{"compound": "Zr-substituted ZnO (P63mc, Zn-site dopant fraction 2.08%, dopant density 8.8×10²⁰ cm⁻³)", "system": "neutral dopants on a regular lattice, r2SCAN cell of the dopant-free crystal, SOC off", "method": "HSE06 on r²SCAN geometries", "remark": "this method missed its lab check", "theoretical change in the band gap (undoped host with as many electrons in jellium) [eV]": -0.192, "rise of the absorption edge (undoped host with as many electrons in jellium) [eV]": 1.503, "optical effective mass (undoped host with as many electrons in jellium) [m_e]": 0.479, "unscreened plasma energy (undoped host with as many electrons in jellium) [eV]": 2.25}
{"compound": "2H-MoS₂:P (P63/mmc, 6.25% S-site substitution, [P] = 2.3×10²¹ cm⁻³)", "system": "layered bulk, neutral dopants in a periodic supercell, undoped r2SCAN+rVV10 lattice parameters, without SOC", "method": "r²SCAN on r²SCAN+rVV10 geometries", "remark": "the same calculation in HSE06 missed its lab check", "theoretical change in the band gap (undoped host with as many holes in jellium) [eV]": 0.022, "optical effective mass (undoped host with as many holes in jellium) [m_e]": 0.977, "unscreened plasma energy (undoped host with as many holes in jellium) [eV]": 1.80}
{"compound": "In₂O₃ (space group Ia-3) with 6.25% of the In atoms replaced by Si (1.9×10²¹ cm⁻³)", "system": "ordered neutral dopants, site CN = 6 (O neighbors), undoped-host lattice (r2SCAN), site sym. -3, w/o SOC", "method": "TASK on r²SCAN geometries", "remark": "the same calculation in HSE06 missed its lab check; another form is close in energy, and other methods may prefer it", "theoretical change in the band gap (undoped host with as many electrons in jellium) [eV]": -0.098, "rise of the absorption edge (undoped host with as many electrons in jellium) [eV]": 1.543, "optical effective mass (undoped host with as many electrons in jellium) [m_e]": 0.458, "unscreened plasma energy (undoped host with as many electrons in jellium) [eV]": 2.40}
{"compound": "In₂O₃ (space group Ia-3) with 6.25% of the In atoms replaced by Hf (1.9×10²¹ cm⁻³)", "system": "ordered neutral dopants, site CN = 6 (O neighbors), undoped-host lattice (r2SCAN), site sym. 2, w/o SOC", "method": "r2SCAN", "remark": "the same calculation in HSE06 missed its lab check; another form is close in energy, and other methods may prefer it", "theoretical change in the band gap (undoped host with as many electrons in jellium) [eV]": -0.041, "rise of the absorption edge (undoped host with as many electrons in jellium) [eV]": 1.685, "optical effective mass (undoped host with as many electrons in jellium) [m_e]": 0.462, "unscreened plasma energy (undoped host with as many electrons in jellium) [eV]": 2.39}
{"compound": "2H-MoS2 (P63/mmc) with P on 1% of the S sites (3.7×10²⁰ cm⁻³)", "system": "bulk layered crystal, periodic array of neutral dopants, at the undoped r2SCAN+rVV10 lattice, no spin-orbit coupling", "method": "r²SCAN on r²SCAN+rVV10 geometries", "remark": "the same calculation in HSE06 missed its lab check", "theoretical change in the band gap (undoped host with as many holes in jellium) [eV]": 0.004, "optical effective mass (undoped host with as many holes in jellium) [m_e]": 0.787, "unscreened plasma energy (undoped host with as many holes in jellium) [eV]": 0.804}
{"compound": "3C-SiC (F-43m) with Sb on 0.926% of the Si sites (4.5×10²⁰ cm⁻³)", "system": "periodic array of neutral dopants, at the undoped r2SCAN lattice, no spin-orbit coupling", "method": "LAK on r²SCAN geometries", "remark": "the same calculation in HSE06 missed its lab check", "theoretical change in the band gap (undoped host with as many electrons in jellium) [eV]": -0.015, "optical effective mass (undoped host with as many electrons in jellium) [m_e]": 0.336, "unscreened plasma energy (undoped host with as many electrons in jellium) [eV]": 1.36}
{"compound": "4.5×10²⁰ cm⁻³ Ga-doped SiC (polytype 3C, F-43m, Si-site dopant fraction 0.926%)", "system": "neutral dopants on a regular lattice, r2SCAN cell of the dopant-free crystal, SOC off", "method": "r2SCAN", "remark": "the same calculation in HSE06 missed its lab check", "theoretical change in the band gap (undoped host with as many holes in jellium) [eV]": 0.011, "optical effective mass (undoped host with as many holes in jellium) [m_e]": 0.683, "unscreened plasma energy (undoped host with as many holes in jellium) [eV]": 0.951}
{"compound": "Zr-substituted InGaZnO₄ (R3m, 25% of the Ga sublattice, 3.1×10²¹ cm⁻³)", "system": "crystalline, separate Ga and Zn layers, periodic dopants (q = 0), undoped r2SCAN cell, w/o SOC", "method": "TASK on r²SCAN geometries", "remark": "the same calculation in HSE06 missed its lab check", "theoretical change in the band gap (undoped host with as many electrons in jellium) [eV]": -0.074, "rise of the absorption edge (undoped host with as many electrons in jellium) [eV]": 1.866, "optical effective mass (undoped host with as many electrons in jellium) [m_e]": 0.649, "unscreened plasma energy (undoped host with as many electrons in jellium) [eV]": 2.55}
{"compound": "ZnO (P63mc) with Al on 2.08% of the Zn sites (8.8×10²⁰ cm⁻³)", "system": "periodic array of neutral dopants, at the undoped r2SCAN lattice, no spin-orbit coupling", "method": "r2SCAN", "remark": "the same calculation in HSE06 missed its lab check", "theoretical change in the band gap (undoped host with as many electrons in jellium) [eV]": -0.018, "rise of the absorption edge (undoped host with as many electrons in jellium) [eV]": 1.162, "optical effective mass (undoped host with as many electrons in jellium) [m_e]": 0.437, "unscreened plasma energy (undoped host with as many electrons in jellium) [eV]": 1.67}
{"compound": "1.85 at.% As-substituted Si (Fd-3m, impurity density 9.2×10²⁰ cm⁻³)", "system": "neutral dopants on a regular lattice, r2SCAN cell of the dopant-free crystal, SOC off", "method": "r2SCAN", "remark": "the same calculation in HSE06 missed its lab check", "theoretical change in the band gap (undoped host with as many electrons in jellium) [eV]": -0.010, "optical effective mass (undoped host with as many electrons in jellium) [m_e]": 0.363, "unscreened plasma energy (undoped host with as many electrons in jellium) [eV]": 1.87}